When ScInN2 (P3m1, trigonal) is calculated with r2SCAN+SOC (remark: doubtful), the hole mass (harmonic mean over directions) is 0.604 m_e. When B3N2As (I-4m2, tetragonal) is calculated with PET-MAD-S 1.6 (machine-learned potential), the volume is 8.0 Å³/atom. We ran SevenNet-l3i5 (machine-learned potential) on ZrWAl6 (P4/mmm, tetragonal) and found that its shear modulus (Hill average) is 43.63 GPa, its Young's modulus (Hill average) is 117.6 GPa, its elastic constant C11 is 166.4 GPa, its elastic constant C12 is 142.6 GPa, its elastic constant C13 is 81.92 GPa and its elastic constant C33 is 210.7 GPa. When C (Fd-3m) (-2% biaxial strain in the (001) plane) is calculated with GFN1-xTB (tight binding), the electron effective mass is 0.36 m_e. Experiment gives unstrained C (diamond, Fd-3m) an electron mass of 0.386 m_e (single crystal, conductivity, time-resolved cyclotron resonance). We ran r2SCAN meta-GGA on NbVC (P3m1) and found that its resistivity times mean free path, ρλ (in the basal plane) is 25.74 10⁻¹⁶ Ω m², its resistivity times mean free path, ρλ (along c) is 21.35 10⁻¹⁶ Ω m², its Poisson's ratio (Hill average) is 0.310, its longitudinal speed of sound in a polycrystal is 7.275 km/s, its transverse speed of sound in a polycrystal is 3.820 km/s and its elastic Debye temperature is 548.0 K. We ran DFT (PBEsol) on InPd (Pm-3m) and found that its density of states within about 0.2 eV of the Fermi level is 0.351 states/eV per atom, its mean Fermi velocity is 10.36 10⁵ m/s, its Drude plasma energy (mean over directions) is 7.790 eV and its resistivity times mean free path, ρλ (mean over directions) is 8.887 10⁻¹⁶ Ω m². We ran DFT (PBEsol) on TiPd2 (I4/mmm, tetragonal) and found that its density of states within about 0.2 eV of the Fermi level is 0.691 states/eV per atom, its mean Fermi velocity is 3.303 10⁵ m/s, its Drude plasma energy (mean over directions) is 4.482 eV, its Drude plasma energy (in the basal plane) is 4.990 eV, its Drude plasma energy (along c) is 3.233 eV and its resistivity times mean free path, ρλ (mean over directions) is 11.14 10⁻¹⁶ Ω m². We ran DFT-LDA on Cu3Au-type Ag3Au (on the lattice of Ag3In) and found that its density of states within about 0.2 eV of the Fermi level is 0.266 states/eV per atom and its mean Fermi velocity is 10.69 10⁵ m/s.